Calculated properties

r2SCAN predicts that BaZnGa2Ge (F222) (I-4m2 order) has a unit-cell edge length a of 6.453 angstrom, a b lattice parameter of 6.469 angstrom, a cell length c of 10.64 angstrom, a density ρ of 6.205 g/cm³ and a mean distance to the closest neighbouring atom of 2.802 angstrom.
PBEsol gives NiAg (Pmma, No. 51) (AFM stacking of FM (010) layers) a unit-cell edge length a of 4.358 angstrom, a b lattice parameter of 2.692 angstrom, a cell length c of 4.605 angstrom, a density ρ of 10.24 g/cm³ and a mean distance to the closest neighbouring atom of 2.595 angstrom.
PBEsol predicts that FeNi$_{9}$Zn$_{2}$ (P4/mmm, No. 123) (biaxially strained by -2% in the (001) plane) has a unit-cell edge length a of 3.437 angstrom, a cell length c of 10.76 angstrom, a density ρ of 9.335 g/cm³, a mean distance to the closest neighbouring atom of 2.430 angstrom, a distance from nickel to the closest atom in its first coordination shell of 2.430 angstrom and a maximum distance from Ni to its first-shell neighbors of 2.518 angstrom.
HSE06 gives Mg$_{2}$YAsO$_{6}$ (R3, No. 146) (R3 ordering, 46% unlike pairs) a unit-cell edge length a of 5.252 angstrom, a cell length c of 13.07 angstrom, a density ρ of 4.923 g/cm³ and a mean distance to the closest neighbouring atom of 1.914 angstrom.